Relaxed structures from a DFT study of As on Ga's site next to Te on As's site in GaAs (F-43m)

They can include metastable forms and reference structures, such as a clean host or a free molecule. Learned potentials proposed many of the starting structures, and made any amorphous part.

The perfect supercell (220 As and 220 Ga atoms), relaxed in r2SCAN:
440
Lattice="-8.5017 17.0035 14.1696 17.0035 -14.1696 8.5017 5.6678 22.6713 -5.6678" pbc="T T T"
As 7.084 21.255 -4.251
Ga 2.834 11.336 -2.834
Ga 5.668 14.17 -2.834
Ga 8.501 17.003 -2.834
Ga 5.668 19.837 -2.834
As 4.251 9.919 -1.417
As 7.084 12.753 -1.417
As 4.251 15.587 -1.417
As 9.918 15.587 -1.417
As 7.084 18.421 -1.417
As 4.251 21.255 -1.417
Ga 0 0 0
Ga 2.834 2.834 0
Ga 5.668 5.668 0
Ga 2.834 8.502 0
Ga 8.501 8.502 0
Ga 5.668 11.336 0
Ga 11.335 11.336 0
Ga 2.834 14.17 0
Ga 8.501 14.17 0
Ga 14.169 14.17 0
Ga 5.668 17.003 0
Ga 11.335 17.003 0
Ga 2.834 19.837 0
Ga 8.501 19.837 0
Ga 5.668 22.671 0
Ga 2.834 25.505 0
As 4.251 1.417 1.417
As 1.417 4.251 1.417
As 7.084 4.251 1.417
As 4.251 7.085 1.417
As 9.918 7.085 1.417
As 1.417 9.919 1.417
As 7.084 9.919 1.417
As 12.752 9.919 1.417
As 18.42 9.919 1.417
As 4.251 12.753 1.417
As 9.918 12.753 1.417
As 15.586 12.753 1.417
As 1.417 15.587 1.417
As 7.084 15.587 1.417
As 12.752 15.587 1.417
As 4.251 18.421 1.417
As 9.918 18.421 1.417
As 1.417 21.255 1.417
As 7.084 21.255 1.417
As 4.251 24.089 1.417
As 1.417 26.923 1.417
Ga 5.668 -2.834 2.834
Ga 2.834 0 2.834
Ga 8.501 0 2.834
Ga 0 2.834 2.834
Ga 5.668 2.834 2.834
Ga 11.335 2.834 2.834
Ga 2.834 5.668 2.834
Ga 8.501 5.668 2.834
Ga 14.169 5.668 2.834
Ga 0 8.502 2.834
Ga 5.668 8.502 2.834
Ga 11.335 8.502 2.834
Ga 17.003 8.502 2.834
Ga 2.834 11.336 2.834
Ga 8.501 11.336 2.834
Ga 14.169 11.336 2.834
Ga 19.837 11.336 2.834
Ga 0 14.169 2.834
Ga 5.668 14.169 2.834
Ga 11.335 14.17 2.834
Ga 17.003 14.17 2.834
Ga 2.834 17.003 2.834
Ga 8.501 17.003 2.834
Ga 14.169 17.003 2.834
Ga 0 19.837 2.834
Ga 5.668 19.837 2.834
Ga 11.335 19.837 2.834
Ga 2.834 22.671 2.834
Ga 8.501 22.671 2.834
Ga 0 25.505 2.834
Ga 5.668 25.505 2.834
Ga 2.834 28.339 2.834
As 7.084 -4.251 4.251
As 4.251 -1.417 4.251
As 9.918 -1.417 4.251
As 15.586 -1.417 4.251
As 1.417 1.417 4.251
As 7.084 1.417 4.251
As 12.752 1.417 4.251
As 18.42 1.417 4.251
As -1.417 4.251 4.251
As 4.251 4.251 4.251
As 9.918 4.251 4.251
As 15.586 4.251 4.251
As 21.254 4.251 4.251
As 1.417 7.085 4.251
As 7.084 7.085 4.251
As 12.752 7.085 4.251
As 18.42 7.085 4.251
As -1.417 9.919 4.251
As 4.251 9.919 4.251
As 9.918 9.919 4.251
As 15.586 9.919 4.251
As 21.254 9.919 4.251
As 1.417 12.753 4.251
As 7.084 12.753 4.251
As 12.752 12.753 4.251
As 18.42 12.753 4.251
As -1.417 15.587 4.251
As 4.251 15.587 4.251
As 9.918 15.587 4.251
As 15.586 15.587 4.251
As 1.417 18.421 4.251
As 7.084 18.421 4.251
As 12.752 18.421 4.251
As 4.251 21.255 4.251
As 9.918 21.255 4.251
As 1.417 24.089 4.251
As 7.084 24.089 4.251
As 4.251 26.923 4.251
As 1.417 29.756 4.251
Ga 11.335 -5.668 5.668
Ga 8.501 -2.834 5.668
Ga 14.169 -2.834 5.668
Ga 5.668 0 5.668
Ga 11.335 0 5.668
Ga 17.003 0 5.668
Ga 2.834 2.834 5.668
Ga 8.501 2.834 5.668
Ga 14.169 2.834 5.668
Ga 19.837 2.834 5.668
Ga 0 5.668 5.668
Ga 5.668 5.668 5.668
Ga 11.335 5.668 5.668
Ga 17.003 5.668 5.668
Ga -2.834 8.502 5.668
Ga 2.834 8.502 5.668
Ga 8.502 8.502 5.668
Ga 14.169 8.502 5.668
Ga 19.837 8.502 5.668
Ga 0 11.336 5.668
Ga 5.668 11.336 5.668
Ga 11.335 11.336 5.668
Ga 17.003 11.336 5.668
Ga -2.834 14.17 5.668
Ga 2.834 14.17 5.668
Ga 8.502 14.17 5.668
Ga 14.169 14.17 5.668
Ga 0 17.003 5.668
Ga 5.668 17.003 5.668
Ga 11.335 17.003 5.668
Ga 2.834 19.837 5.668
Ga 8.501 19.837 5.668
Ga 0 22.671 5.668
Ga 5.668 22.671 5.668
Ga 2.834 25.505 5.668
Ga 8.502 25.505 5.668
Ga 0 28.339 5.668
Ga 5.668 28.339 5.668
Ga 2.834 31.173 5.668
Ga 0 34.007 5.668
As 15.586 -9.918 7.085
As 12.752 -7.084 7.085
As 18.42 -7.084 7.085
As 9.918 -4.251 7.085
As 15.586 -4.251 7.085
As 7.084 -1.417 7.085
As 12.752 -1.417 7.085
As 18.42 -1.417 7.085
As 4.251 1.417 7.085
As 9.918 1.417 7.085
As 15.586 1.417 7.085
As 1.417 4.251 7.085
As 7.084 4.251 7.085
As 12.752 4.251 7.085
As 18.42 4.251 7.085
As -1.417 7.085 7.085
As 4.251 7.085 7.085
As 9.918 7.085 7.085
As 15.586 7.085 7.085
As 1.417 9.919 7.085
As 7.084 9.919 7.085
As 12.752 9.919 7.085
As 18.42 9.919 7.085
As -1.417 12.753 7.085
As 4.251 12.753 7.085
As 9.918 12.753 7.085
As 15.586 12.753 7.085
As 1.417 15.587 7.085
As 7.084 15.587 7.085
As 12.752 15.587 7.085
As -1.417 18.421 7.085
As 4.251 18.421 7.085
As 9.918 18.421 7.085
As 15.586 18.421 7.085
As 1.417 21.255 7.085
As 7.084 21.255 7.085
As 12.752 21.255 7.085
As -1.417 24.089 7.085
As 4.251 24.089 7.085
As 9.918 24.089 7.085
As 1.417 26.923 7.085
As 7.084 26.922 7.085
As -1.417 29.756 7.085
As 4.251 29.756 7.085
As 1.417 32.59 7.085
As -1.417 35.424 7.085
Ga 17.003 -8.502 8.502
Ga 14.169 -5.668 8.502
Ga 11.335 -2.834 8.502
Ga 17.003 -2.834 8.502
Ga 8.501 0 8.502
Ga 14.169 0 8.502
Ga 5.668 2.834 8.502
Ga 11.335 2.834 8.502
Ga 17.003 2.834 8.502
Ga 2.834 5.668 8.502
Ga 8.501 5.668 8.502
Ga 14.169 5.668 8.502
Ga 0 8.502 8.502
Ga 5.668 8.502 8.502
Ga 11.335 8.502 8.502
Ga 17.003 8.502 8.502
Ga -2.834 11.336 8.502
Ga 2.834 11.336 8.502
Ga 8.502 11.336 8.502
Ga 14.169 11.336 8.502
Ga 0 14.17 8.502
Ga 5.668 14.17 8.502
Ga 11.335 14.17 8.502
Ga 17.003 14.17 8.502
Ga -2.834 17.003 8.502
Ga 2.834 17.003 8.502
Ga 8.501 17.003 8.502
Ga 14.169 17.003 8.502
Ga 0 19.837 8.502
Ga 5.668 19.837 8.502
Ga 11.335 19.837 8.502
Ga -2.834 22.671 8.502
Ga 2.834 22.671 8.502
Ga 8.501 22.671 8.502
Ga 0 25.505 8.502
Ga 5.668 25.505 8.502
Ga -2.834 28.339 8.502
Ga 2.834 28.339 8.502
Ga 0 31.173 8.502
Ga -2.834 34.007 8.502
As 15.586 -7.084 9.918
As 12.752 -4.251 9.918
As 9.918 -1.417 9.918
As 15.586 -1.417 9.918
As 7.084 1.417 9.918
As 12.752 1.417 9.918
As 4.251 4.251 9.918
As 9.918 4.251 9.918
As 15.586 4.251 9.918
As 1.417 7.085 9.918
As 7.084 7.085 9.918
As 12.752 7.085 9.918
As -1.417 9.919 9.918
As 4.251 9.919 9.918
As 9.918 9.919 9.918
As 15.586 9.919 9.918
As -4.251 12.753 9.918
As 1.417 12.753 9.918
As 7.084 12.753 9.918
As 12.752 12.753 9.918
As -1.417 15.587 9.918
As 4.251 15.587 9.918
As 9.918 15.587 9.918
As 15.586 15.587 9.918
As -4.251 18.421 9.918
As 1.417 18.421 9.918
As 7.084 18.421 9.918
As 12.752 18.421 9.918
As -1.417 21.255 9.918
As 4.251 21.255 9.918
As 9.918 21.255 9.918
As -4.251 24.089 9.918
As 1.417 24.089 9.918
As 7.084 24.089 9.918
As -1.417 26.923 9.918
As 4.25 26.923 9.918
As -4.251 29.756 9.918
As 1.417 29.756 9.918
As -1.417 32.59 9.918
As 4.251 32.59 9.918
As 1.417 35.424 9.918
Ga 14.169 -8.502 11.336
Ga 11.335 -5.668 11.336
Ga 8.501 -2.834 11.336
Ga 14.169 -2.834 11.336
Ga 5.668 0 11.336
Ga 11.335 0 11.336
Ga 8.502 2.834 11.336
Ga 14.169 2.834 11.336
Ga 5.668 5.668 11.336
Ga 11.335 5.668 11.336
Ga 2.834 8.502 11.336
Ga 8.501 8.502 11.336
Ga 14.169 8.502 11.336
Ga 0 11.336 11.336
Ga 5.668 11.336 11.336
Ga 11.335 11.336 11.336
Ga -2.834 14.17 11.336
Ga 2.834 14.17 11.336
Ga 8.501 14.17 11.336
Ga 14.169 14.17 11.336
Ga -5.668 17.003 11.336
Ga 0 17.003 11.336
Ga 5.668 17.003 11.336
Ga 11.335 17.003 11.336
Ga 17.003 17.003 11.336
Ga -2.834 19.837 11.336
Ga 2.834 19.837 11.336
Ga 8.501 19.837 11.336
Ga 14.169 19.837 11.336
Ga -5.668 22.671 11.336
Ga 0 22.671 11.336
Ga 5.668 22.671 11.336
Ga 11.335 22.671 11.336
Ga -2.834 25.505 11.336
Ga 2.834 25.505 11.336
Ga 8.501 25.505 11.336
Ga 0 28.339 11.336
Ga 5.668 28.339 11.336
Ga 2.834 31.173 11.336
As 12.752 -7.084 12.752
As 12.752 -1.417 12.752
As 9.918 1.417 12.752
As 7.084 4.251 12.752
As 12.752 4.251 12.752
As 4.251 7.085 12.752
As 9.918 7.085 12.752
As 15.586 7.085 12.752
As 1.417 9.919 12.752
As 7.084 9.919 12.752
As 12.752 9.919 12.752
As -1.417 12.753 12.752
As 4.251 12.753 12.752
As 9.918 12.753 12.752
As 15.586 12.753 12.752
As -4.251 15.587 12.752
As 1.417 15.587 12.752
As 7.084 15.587 12.752
As 12.752 15.587 12.752
As -7.085 18.421 12.752
As -1.417 18.421 12.752
As 4.251 18.421 12.752
As 9.918 18.421 12.752
As 15.586 18.421 12.752
As -4.251 21.255 12.752
As 1.417 21.255 12.752
As 7.084 21.255 12.752
As 12.752 21.255 12.752
As -1.417 24.089 12.752
As 4.25 24.089 12.752
As 9.918 24.089 12.752
As 1.417 26.923 12.752
As 7.084 26.923 12.752
As 4.251 29.756 12.752
Ga 11.335 -2.834 14.17
Ga 8.502 0 14.17
Ga 5.668 2.834 14.17
Ga 11.335 2.834 14.17
Ga 2.834 5.668 14.17
Ga 8.501 5.668 14.17
Ga 14.169 5.668 14.17
Ga 0 8.502 14.17
Ga 5.668 8.502 14.17
Ga 11.335 8.502 14.17
Ga -2.834 11.336 14.17
Ga 2.834 11.336 14.17
Ga 8.501 11.336 14.17
Ga 14.169 11.336 14.17
Ga -5.668 14.17 14.17
Ga 0 14.17 14.17
Ga 5.668 14.17 14.17
Ga 11.335 14.17 14.17
Ga -2.834 17.003 14.17
Ga 2.834 17.003 14.17
Ga 8.501 17.003 14.17
Ga 14.169 17.003 14.17
Ga 0 19.837 14.17
Ga 5.668 19.837 14.17
Ga 11.335 19.837 14.17
Ga 2.834 22.671 14.17
Ga 8.501 22.671 14.17
Ga 14.169 22.671 14.17
Ga 5.668 25.505 14.17
Ga 11.335 25.505 14.17
Ga 8.501 28.339 14.17
As 12.752 -4.251 15.586
As 9.918 -1.417 15.586
As 7.084 1.417 15.586
As 12.752 1.417 15.586
As 4.251 4.251 15.586
As 9.918 4.251 15.586
As 1.417 7.085 15.586
As 7.084 7.085 15.586
As 12.752 7.085 15.586
As 4.251 9.919 15.586
As 9.918 9.919 15.586
As 1.417 12.753 15.586
As 7.084 12.753 15.586
As 12.752 12.753 15.586
As -1.417 15.587 15.586
As 4.251 15.587 15.586
As 9.918 15.587 15.586
As 1.417 18.421 15.586
As 7.084 18.421 15.586
As 12.752 18.421 15.586
As 4.251 21.255 15.586
As 9.918 21.255 15.586
As 7.084 24.089 15.586
As 12.752 24.089 15.586
Ga 11.335 0 17.004
Ga 8.502 2.834 17.004
Ga 5.668 5.668 17.004
Ga 11.335 5.668 17.004
Ga 2.834 8.502 17.004
Ga 8.501 8.502 17.004
Ga 0 11.336 17.004
Ga 5.668 11.336 17.004
Ga 11.335 11.336 17.004
Ga 2.834 14.169 17.004
Ga 8.502 14.17 17.004
Ga 5.668 17.003 17.004
Ga 11.335 17.003 17.004
Ga 8.501 19.837 17.004
Ga 11.335 22.671 17.004
As 9.918 1.417 18.42
As 7.084 4.251 18.42
As 4.251 7.085 18.42
As 9.918 7.085 18.42
As 1.417 9.919 18.42
As 7.084 9.919 18.42
As 4.251 12.753 18.42
As 9.918 12.753 18.42
Ga 8.501 5.668 19.838
Ga 5.668 8.502 19.838
Ga 8.501 11.336 19.838

A periodic cell (220 As, 219 Ga and 1 Te atoms, charge +1), relaxed in r2SCAN:
440
Lattice="-8.5017 17.0035 14.1696 17.0035 -14.1696 8.5017 5.6678 22.6713 -5.6678" pbc="T T T"
As 7.144 21.204 -4.191
Ga 2.833 11.335 -2.833
Ga 5.665 14.165 -2.833
Ga 8.497 17.002 -2.838
Ga 5.612 19.82 -2.815
As 4.252 9.921 -1.417
As 7.085 12.753 -1.418
As 4.251 15.58 -1.412
As 9.915 15.591 -1.42
As 7.085 18.43 -1.425
As 4.249 21.253 -1.388
Ga 2.907 2.907 -0.012
Ga 5.7 5.7 0.01
Ga 2.839 8.507 0.003
Ga 8.513 8.514 0.002
Ga 5.669 11.336 0.001
Ga 11.336 11.342 -0.002
Ga 2.832 14.164 0.006
Ga 8.5 14.171 -0.002
Ga 14.165 14.176 -0.003
Ga 5.664 17.005 -0.001
Ga 11.334 17.004 0
Ga 2.821 19.825 0.015
Ga 8.504 19.834 0.013
Ga 5.679 22.683 0.019
Ga 2.831 25.507 0.013
As 0.803 0.804 0.804
As 4.266 1.425 1.425
As 1.425 4.267 1.424
As 7.095 4.258 1.421
As 4.258 7.095 1.421
As 9.921 7.089 1.417
As 1.419 9.92 1.419
As 7.088 9.923 1.417
As 12.75 9.921 1.414
As 18.392 9.921 1.4
As 4.252 12.751 1.419
As 9.918 12.756 1.415
As 15.58 12.759 1.416
As 1.416 15.585 1.419
As 7.084 15.59 1.414
As 12.75 15.588 1.416
As 4.25 18.417 1.421
As 9.918 18.415 1.422
As 1.413 21.254 1.422
As 7.087 21.253 1.424
As 4.249 24.091 1.424
As 1.411 26.922 1.421
Ga 5.68 -2.836 2.837
Ga 8.507 0.002 2.84
Ga 5.683 2.843 2.843
Ga 11.335 2.834 2.837
Ga 2.843 5.683 2.843
Ga 8.509 5.674 2.84
Ga 14.161 5.664 2.836
Ga 0.003 8.507 2.839
Ga 5.674 8.51 2.84
Ga 11.335 8.504 2.835
Ga 16.986 8.499 2.831
Ga 2.836 11.336 2.837
Ga 8.502 11.34 2.835
Ga 14.165 11.336 2.831
Ga 19.82 11.355 2.779
Ga 0.001 14.167 2.836
Ga 5.667 14.171 2.833
Ga 11.334 14.17 2.833
Ga 17.006 14.169 2.83
Ga 2.831 16.999 2.839
Ga 8.501 16.999 2.838
Ga 14.171 17.001 2.832
Ga -0.004 19.835 2.839
Ga 5.666 19.835 2.838
Ga 11.337 19.836 2.837
Ga 2.832 22.67 2.839
Ga 8.506 22.673 2.839
Ga -0.005 25.504 2.837
Ga 5.67 25.509 2.839
Ga 2.834 28.339 2.836
Ga 2.907 -0.013 2.908
Ga -0.012 2.907 2.907
As 18.412 1.408 4.25
As 15.582 9.919 4.25
As 7.085 12.756 4.25
As 12.751 12.751 4.248
As 15.589 15.583 4.249
As 7.089 -4.256 4.252
As 4.303 -1.434 4.304
As 9.92 -1.418 4.253
As 15.583 -1.42 4.251
As 1.424 1.424 4.267
As 7.094 1.421 4.259
As 12.749 1.414 4.252
As 15.577 4.244 4.25
As 21.237 4.223 4.252
As -1.435 4.303 4.303
As 4.254 4.255 4.255
As 9.923 4.254 4.254
As 1.421 7.095 4.258
As 7.087 7.088 4.253
As 12.751 7.086 4.251
As 18.392 7.069 4.253
As -1.416 9.921 4.252
As 4.254 9.924 4.254
As 9.918 9.921 4.25
As 21.203 9.979 4.31
As 18.429 12.745 4.251
As 1.418 12.753 4.252
As -1.415 15.587 4.25
As 4.251 15.586 4.252
As 9.918 15.584 4.251
As 1.415 18.42 4.253
As 7.084 18.418 4.251
As 12.754 18.417 4.251
As 4.25 21.253 4.251
As 9.92 21.252 4.253
As 1.413 24.088 4.251
As 7.085 24.089 4.251
As 4.249 26.923 4.252
As 1.416 29.754 4.251
Ga 11.334 -5.665 5.667
Ga 8.504 -2.834 5.67
Ga 14.167 -2.834 5.669
Ga 5.7 0.009 5.7
Ga 11.335 -0.001 5.672
Ga 16.997 -0.007 5.672
Ga 2.843 2.842 5.684
Ga 8.509 2.839 5.675
Ga 14.163 2.829 5.672
Ga 19.823 2.811 5.682
Ga 0.01 5.699 5.699
Ga 5.672 5.672 5.672
Ga 11.337 5.67 5.672
Ga 16.981 5.654 5.682
Ga 19.82 8.447 5.687
Ga -2.832 8.503 5.667
Ga 2.84 8.509 5.674
Ga 8.503 8.504 5.67
Ga 14.165 8.501 5.669
Ga 0.003 11.336 5.669
Ga 5.67 11.34 5.67
Ga 11.334 11.335 5.667
Ga 17.002 11.331 5.664
Ga -2.827 14.167 5.666
Ga 2.835 14.169 5.669
Ga 8.502 14.169 5.669
Ga 14.17 14.165 5.663
Ga -0.001 17.002 5.67
Ga 5.667 17.002 5.669
Ga 11.336 16.999 5.666
Ga 2.834 19.835 5.668
Ga 8.501 19.835 5.667
Ga -0.002 22.67 5.669
Ga 5.667 22.671 5.666
Ga 2.83 25.504 5.666
Ga 8.502 25.507 5.667
Ga -0.001 28.336 5.667
Ga 5.668 28.341 5.666
Ga 2.838 31.169 5.666
Ga 0.013 33.985 5.653
As 15.586 -9.889 7.084
As 12.751 -7.08 7.085
As 18.424 -7.077 7.084
As 9.919 -4.251 7.086
As 15.587 -4.249 7.086
As 7.102 -1.419 7.103
As 12.752 -1.417 7.086
As 18.42 -1.418 7.086
As 4.258 1.421 7.095
As 9.922 1.418 7.089
As 15.584 1.415 7.086
As 18.414 4.245 7.088
As 1.42 4.258 7.094
As 7.087 4.254 7.088
As 12.752 4.252 7.087
As -1.42 7.102 7.102
As 4.254 7.088 7.088
As 9.919 7.087 7.086
As 15.58 7.086 7.09
As 1.419 9.923 7.088
As 7.086 9.921 7.085
As 12.751 9.919 7.084
As 18.429 9.919 7.077
As 15.589 12.749 7.081
As -1.414 12.752 7.085
As 4.252 12.755 7.086
As 9.918 12.751 7.084
As 1.418 15.587 7.084
As 7.084 15.586 7.084
As 12.753 15.579 7.079
As -1.42 18.42 7.087
As 4.25 18.419 7.084
As 9.917 18.416 7.081
As 15.584 18.418 7.082
As 1.417 21.254 7.082
As 7.082 21.252 7.08
As 12.751 21.252 7.082
As -1.418 24.088 7.084
As 4.246 24.087 7.079
As 9.916 24.087 7.081
As 1.414 26.921 7.083
As 7.082 26.923 7.081
As -1.418 29.754 7.083
As 4.251 29.755 7.084
As 1.421 32.584 7.085
As -1.416 35.396 7.068
Ga 17.016 -8.483 8.514
Ga 14.17 -5.663 8.502
Ga 11.336 -2.834 8.503
Ga 17.004 -2.834 8.504
Ga 8.514 0.002 8.514
Ga 14.169 -0.002 8.505
Ga 5.673 2.839 8.509
Ga 11.337 2.835 8.506
Ga 16.998 2.828 8.508
Ga 2.839 5.673 8.509
Ga 8.503 5.671 8.504
Ga 14.165 5.666 8.509
Ga 0.004 8.512 8.512
Ga 5.67 8.505 8.503
Ga 11.335 8.502 8.503
Ga 17.005 8.499 8.502
Ga -2.829 11.331 8.497
Ga 2.836 11.338 8.504
Ga 8.502 11.335 8.503
Ga 14.17 11.333 8.5
Ga 0.004 14.168 8.5
Ga 5.668 14.17 8.502
Ga 11.336 14.165 8.5
Ga 17.003 14.167 8.499
Ga -2.834 17.001 8.504
Ga 2.835 17.002 8.502
Ga 8.501 17 8.501
Ga 14.17 16.994 8.493
Ga 0.003 19.836 8.499
Ga 5.666 19.836 8.5
Ga 11.334 19.832 8.494
Ga -2.834 22.671 8.501
Ga 2.832 22.671 8.499
Ga 8.497 22.67 8.494
Ga -0.001 25.504 8.501
Ga 5.659 25.507 8.493
Ga -2.835 28.337 8.501
Ga 2.831 28.339 8.499
Ga -0.001 31.169 8.499
Ga -2.838 33.99 8.498
As 15.586 -7.077 9.922
As 12.753 -4.25 9.919
As 9.925 -1.418 9.925
As 15.587 -1.417 9.92
As 7.088 1.418 9.922
As 12.753 1.417 9.921
As 4.253 4.254 9.923
As 9.919 4.252 9.92
As 15.585 4.25 9.922
As 1.418 7.088 9.921
As 7.086 7.087 9.919
As 12.75 7.086 9.921
As -1.416 9.924 9.924
As 4.252 9.92 9.919
As 9.919 9.919 9.919
As 15.588 9.918 9.916
As -4.248 12.748 9.913
As 12.753 12.75 9.917
As 1.418 12.754 9.92
As 7.084 12.752 9.917
As -1.413 15.587 9.916
As 4.251 15.587 9.918
As 9.917 15.581 9.915
As 15.585 15.582 9.915
As -4.258 18.422 9.928
As 1.417 18.42 9.917
As 7.082 18.418 9.915
As 12.748 18.407 9.905
As 9.911 21.247 9.907
As -1.412 21.255 9.913
As 4.247 21.252 9.915
As -4.25 24.094 9.913
As 1.417 24.088 9.916
As 7.071 24.085 9.905
As -1.417 26.923 9.916
As 4.247 26.923 9.914
As -4.252 29.754 9.918
As 1.415 29.756 9.917
As -1.419 32.586 9.918
As 4.246 32.594 9.918
As 1.408 35.434 9.92
Ga 14.167 -8.49 11.338
Ga 11.333 -5.666 11.333
Ga 8.502 -2.835 11.334
Ga 14.171 -2.834 11.336
Ga 5.669 0 11.335
Ga 11.341 -0.001 11.339
Ga 8.503 2.835 11.337
Ga 14.169 2.832 11.338
Ga 5.669 5.672 11.337
Ga 11.334 5.668 11.337
Ga 2.835 8.505 11.336
Ga 8.502 8.503 11.336
Ga 14.17 8.5 11.336
Ga 0.004 11.337 11.338
Ga 5.668 11.337 11.334
Ga 11.336 11.333 11.336
Ga -2.82 14.158 11.324
Ga 2.836 14.17 11.336
Ga 8.501 14.165 11.335
Ga 14.169 14.165 11.333
Ga -5.649 16.949 11.319
Ga 0.004 17.002 11.335
Ga 5.667 17.002 11.335
Ga 11.333 16.995 11.33
Ga 17.006 16.996 11.329
Ga -2.821 19.84 11.333
Ga 2.833 19.836 11.334
Ga 8.497 19.833 11.331
Ga 14.171 19.814 11.313
Ga -5.665 22.685 11.334
Ga 0.003 22.672 11.335
Ga 5.66 22.67 11.33
Ga 11.329 22.666 11.312
Ga -2.833 25.508 11.336
Ga 2.832 25.506 11.333
Ga 8.478 25.509 11.313
Ga -0.001 28.339 11.334
Ga 5.66 28.344 11.328
Ga 2.83 31.176 11.333
As 7.082 15.582 12.749
As 12.75 15.583 12.748
As 9.911 18.41 12.745
As 15.585 18.411 12.744
As -7.026 18.481 12.701
As 7.074 21.248 12.745
As 12.73 21.219 12.717
As -4.199 21.307 12.735
As -1.399 24.106 12.749
As 4.247 24.088 12.749
As 9.883 24.068 12.717
As 1.422 26.929 12.75
As 7.074 26.923 12.744
As 4.249 29.762 12.75
As 12.747 -7.081 12.752
As 12.756 -1.418 12.754
As 9.92 1.417 12.752
As 7.085 4.253 12.752
As 12.752 4.251 12.753
As 4.251 7.088 12.752
As 9.918 7.086 12.753
As 15.583 7.084 12.755
As 1.418 9.92 12.753
As 7.085 9.921 12.75
As 12.753 9.917 12.753
As 9.918 12.75 12.752
As -1.414 12.753 12.755
As 4.251 12.753 12.751
As 15.583 12.751 12.753
As -4.222 15.586 12.752
As 1.418 15.587 12.752
As -1.41 18.424 12.752
As 4.247 18.418 12.75
As 1.419 21.255 12.751
Ga -5.65 14.153 14.115
Ga 14.203 22.584 14.082
Ga 11.248 25.54 14.083
Ga 11.338 -2.839 14.163
Ga 8.503 -0.004 14.162
Ga 5.663 2.837 14.162
Ga 11.337 2.832 14.167
Ga 2.827 5.673 14.163
Ga 8.5 5.67 14.167
Ga 14.167 5.666 14.172
Ga -0.004 8.506 14.166
Ga 5.666 8.508 14.165
Ga 11.335 8.5 14.171
Ga -2.836 11.339 14.167
Ga 2.834 11.338 14.168
Ga 8.501 11.334 14.17
Ga 14.168 11.334 14.17
Ga 0.004 14.171 14.17
Ga 5.666 14.168 14.169
Ga 11.334 14.167 14.167
Ga -2.816 17.016 14.182
Ga 2.833 17.002 14.171
Ga 8.496 16.996 14.168
Ga 14.17 16.995 14.164
Ga 0.005 19.842 14.172
Ga 5.66 19.833 14.168
Ga 11.329 19.814 14.163
Ga 2.832 22.673 14.17
Ga 8.478 22.666 14.163
Ga 5.659 25.507 14.164
Ga 8.479 28.353 14.155
As 12.752 -4.252 15.585
As 9.917 -1.424 15.578
As 7.081 1.415 15.576
As 12.758 1.418 15.581
As 4.242 4.252 15.577
As 9.918 4.251 15.583
As 1.412 7.089 15.583
As 7.085 7.092 15.581
As 12.75 7.083 15.59
As 4.25 9.922 15.585
As 9.919 9.917 15.589
As 1.417 12.752 15.587
As 7.085 12.753 15.585
As 12.751 12.754 15.584
As -1.41 15.587 15.591
As 4.247 15.582 15.586
As 9.916 15.583 15.584
As 1.418 18.421 15.588
As 7.071 18.408 15.582
As 12.749 18.41 15.583
As 9.883 21.22 15.564
As 4.247 21.253 15.585
As 7.074 24.086 15.583
Te 12.849 24.185 15.683
Ga 11.349 -0.013 16.982
Ga 8.498 2.831 16.987
Ga 5.654 5.682 16.981
Ga 11.332 5.664 17.003
Ga 2.83 8.507 16.998
Ga 8.5 8.502 17.006
Ga 0.002 11.334 17.002
Ga 5.666 11.339 17.001
Ga 11.334 11.339 17.001
Ga 2.832 14.167 17.005
Ga 8.499 14.168 17.004
Ga 5.659 16.995 17.006
Ga 11.33 16.995 17.004
Ga 8.478 19.815 17.006
Ga 11.248 22.584 17.038
As 9.92 1.402 18.393
As 7.068 4.253 18.393
As 4.246 7.089 18.415
As 9.919 7.078 18.43
As 1.417 9.92 18.419
As 7.086 9.924 18.418
As 4.251 12.753 18.421
As 9.918 12.754 18.42
Ga 8.447 5.687 19.821
Ga 5.657 8.516 19.826
Ga 8.501 11.341 19.838
